Compound	Symmetry	Method	Result
monoclinic Zn6PtMg2	C2/m, no. 12	DFT-r2SCAN	mean atoms-in-molecules (AIM) charge on Mg 1.59 e; mean atoms-in-molecules (AIM) charge on Pt -2.11 e; mean atoms-in-molecules (AIM) charge on Zn -0.18 e
orthorhombic InCuHf	Cmcm, no. 63	DFT-r2SCAN	mean atoms-in-molecules (AIM) charge on Hf 1.12 e; mean atoms-in-molecules (AIM) charge on Cu -0.73 e; mean atoms-in-molecules (AIM) charge on In -0.39 e
cubic InTi3O	Pm-3m, no. 221	DFT-r2SCAN	mean atoms-in-molecules (AIM) charge on Ti 1.05 e; mean atoms-in-molecules (AIM) charge on In -1.58 e; mean atoms-in-molecules (AIM) charge on O -1.57 e
tetragonal Sn2Zn2La	I4/mmm, no. 139	DFT-r2SCAN	mean atoms-in-molecules (AIM) charge on La 1.50 e; mean atoms-in-molecules (AIM) charge on Zn -0.24 e; mean atoms-in-molecules (AIM) charge on Sn -0.52 e
orthorhombic Cr6TbGe6	Amm2, no. 38	DFT-r2SCAN	mean atoms-in-molecules (AIM) charge on Tb 1.51 e; mean atoms-in-molecules (AIM) charge on Cr 0.51 e; mean atoms-in-molecules (AIM) charge on Ge -0.76 e
rhombohedral ordered Ba0.8Ca0.2Po	R-3m, no. 166	r²SCAN+rVV10	mean atoms-in-molecules (AIM) charge on Ba 1.37 e; mean atoms-in-molecules (AIM) charge on Ca 1.47 e; mean atoms-in-molecules (AIM) charge on Po -1.39 e
triclinic C26H22N4O10Zn2	P-1, no. 2	r²SCAN+rVV10	mean atoms-in-molecules (AIM) charge on N -1.34 e; mean atoms-in-molecules (AIM) charge on H 0.10 e; mean atoms-in-molecules (AIM) charge on Zn 1.36 e; mean atoms-in-molecules (AIM) charge on C 0.50 e; mean atoms-in-molecules (AIM) charge on O -1.25 e
triclinic C16H10Fe4O12S4	P-1, no. 2	r²SCAN+rVV10	mean atoms-in-molecules (AIM) charge on Fe 0.79 e; mean atoms-in-molecules (AIM) charge on H 0.05 e; mean atoms-in-molecules (AIM) charge on C 0.74 e; mean atoms-in-molecules (AIM) charge on O -1.19 e; mean atoms-in-molecules (AIM) charge on S -0.30 e
MgMnPd2	I4/mmm	DFT-r2SCAN	mean atoms-in-molecules (AIM) charge on Mg 1.59 e; mean atoms-in-molecules (AIM) charge on Mn 0.72 e; mean atoms-in-molecules (AIM) charge on Pd -1.15 e
tetragonal Cu3PtLa2Ge4	P-4m2, no. 115	DFT-r2SCAN	mean atoms-in-molecules (AIM) charge on La 1.57 e; mean atoms-in-molecules (AIM) charge on Pt -1.10 e; mean atoms-in-molecules (AIM) charge on Cu -0.24 e; mean atoms-in-molecules (AIM) charge on Ge -0.33 e
monoclinic VRaTlS4	P21/m, no. 11	r²SCAN+rVV10	mean atoms-in-molecules (AIM) charge on Tl 0.69 e; mean atoms-in-molecules (AIM) charge on Ra 1.54 e; mean atoms-in-molecules (AIM) charge on V 1.59 e; mean atoms-in-molecules (AIM) charge on S -0.95 e
TiZn2	Fd-3m	DFT-r2SCAN	mean atoms-in-molecules (AIM) charge on Ti 1.10 e; mean atoms-in-molecules (AIM) charge on Zn -0.55 e
tetragonal Ta4MnBa3O15	P4/mbm, no. 127	r²SCAN+U	mean atoms-in-molecules (AIM) charge on Ba 1.63 e; mean atoms-in-molecules (AIM) charge on Mn 2.06 e; mean atoms-in-molecules (AIM) charge on Ta 3.04 e; mean atoms-in-molecules (AIM) charge on O -1.27 e
orthorhombic CoNiTe2	Ibam, no. 72	r²SCAN+rVV10	mean atoms-in-molecules (AIM) charge on Ni 0.05 e; mean atoms-in-molecules (AIM) charge on Co 0.24 e; mean atoms-in-molecules (AIM) charge on Te -0.15 e
tetragonal Al4Fe9La	I4/mcm, no. 140	DFT-r2SCAN	mean atoms-in-molecules (AIM) charge on La 1.52 e; mean atoms-in-molecules (AIM) charge on Fe -0.68 e; mean atoms-in-molecules (AIM) charge on Al 1.15 e
tetragonal RuThSi3	I4mm, no. 107	DFT-r2SCAN	mean atoms-in-molecules (AIM) charge on Th 1.83 e; mean atoms-in-molecules (AIM) charge on Ru -1.49 e; mean atoms-in-molecules (AIM) charge on Si -0.11 e
monoclinic In3AuY3	C2/m, no. 12	DFT-r2SCAN	mean atoms-in-molecules (AIM) charge on Y 1.62 e; mean atoms-in-molecules (AIM) charge on Au -1.65 e; mean atoms-in-molecules (AIM) charge on In -1.07 e
rhombohedral CrMn3Se6	R3, no. 146	DFT-r2SCAN	mean atoms-in-molecules (AIM) charge on Mn 1.19 e; mean atoms-in-molecules (AIM) charge on Cr 1.24 e; mean atoms-in-molecules (AIM) charge on Se -0.80 e
tetragonal Ag3Pd4	I4/mmm, no. 139	DFT-r2SCAN	mean atoms-in-molecules (AIM) charge on Pd -0.08 e; mean atoms-in-molecules (AIM) charge on Ag 0.10 e
rhombohedral AgPt2Ni	R-3m, no. 166	DFT-r2SCAN	mean atoms-in-molecules (AIM) charge on Ni 0.48 e; mean atoms-in-molecules (AIM) charge on Pt -0.32 e; mean atoms-in-molecules (AIM) charge on Ag 0.16 e
orthorhombic AgCeRbS3	Cmcm, no. 63	r²SCAN+rVV10	mean atoms-in-molecules (AIM) charge on Rb 0.83 e; mean atoms-in-molecules (AIM) charge on Ag 0.29 e; mean atoms-in-molecules (AIM) charge on Ce 1.93 e; mean atoms-in-molecules (AIM) charge on S -1.02 e
orthorhombic Cd2HgSe2S	Cmc21, no. 36	r²SCAN+rVV10	mean atoms-in-molecules (AIM) charge on Hg 0.52 e; mean atoms-in-molecules (AIM) charge on Cd 0.85 e; mean atoms-in-molecules (AIM) charge on Se -0.73 e; mean atoms-in-molecules (AIM) charge on S -0.76 e
monoclinic Mo2Ti4Ge3C3	C2/c, no. 15	DFT-r2SCAN	mean atoms-in-molecules (AIM) charge on Ti 1.53 e; mean atoms-in-molecules (AIM) charge on Mo 0.93 e; mean atoms-in-molecules (AIM) charge on Ge -0.85 e; mean atoms-in-molecules (AIM) charge on C -1.81 e
rhombohedral SmKTe2	R-3m, no. 166	r²SCAN+rVV10	mean atoms-in-molecules (AIM) charge on K 0.79 e; mean atoms-in-molecules (AIM) charge on Sm 1.78 e; mean atoms-in-molecules (AIM) charge on Te -1.29 e